crystal & symmetry & theory & theoretical band gap [eV] \\
\hline
Cs2HfO3 & Cmcm & r²SCAN & 4.55 \\